{"compound": "Sb", "space_group": "Pm-3m", "method": "AM05", "remark": "doubtful", "average DOS within approximately ±0.2 eV of the Fermi level [states/eV per atom]": 0.477}
{"compound": "Ta3W2C5", "space_group": "C2/m", "system": "under biaxial strain of -3% in the (001) plane", "method": "DFT-PBE", "average DOS within approximately ±0.2 eV of the Fermi level [states/eV per atom]": 0.352}
{"compound": "CrCS", "space_group": "Pmn21", "system": "-0.8% biaxial strain in the (001) plane", "method": "DFT-PBEsol", "average DOS within approximately ±0.2 eV of the Fermi level [states/eV per atom]": 0.638, "strain energy per atom [meV/atom]": 1.175, "average in-plane stress (tensile positive) [GPa]": -2.310}
{"compound": "Mn2CoPd", "space_group": "P-6m2", "method": "vdW-DF", "remark": "not the ground state", "average DOS within approximately ±0.2 eV of the Fermi level [states/eV per atom]": 0.600, "mean Fermi speed [10⁵ m/s]": 3.847, "spin polarization around the Fermi energy [%]": -18.22, "largest single-site spin moment (m_max) [μB]": 3.579}
{"compound": "PdNiSi", "space_group": "F-43m", "method": "rSCAN", "average DOS within approximately ±0.2 eV of the Fermi level [states/eV per atom]": 0.558, "mean Fermi speed [10⁵ m/s]": 7.239}
{"compound": "1T-PtSe2", "space_group": "P-3m1", "system": "at 2 GPa", "method": "DFT (LDA)", "average DOS within approximately ±0.2 eV of the Fermi level [states/eV per atom]": 0.255}
{"compound": "CrMoO6", "space_group": "P4/mmm", "method": "DFT (r2SCAN)", "average DOS within approximately ±0.2 eV of the Fermi level [states/eV per atom]": 0.437}
{"compound": "RuNbO4", "space_group": "Cmmm", "system": "under +1.5% shear between [001] and [010]", "method": "DFT-PBE", "average DOS within approximately ±0.2 eV of the Fermi level [states/eV per atom]": 0.562, "spin polarization around the Fermi energy [%]": -45.48, "largest single-site spin moment (m_max) [μB]": 0.815, "strain energy per atom [meV/atom]": 0.494, "τ_shear [GPa]": 0.925}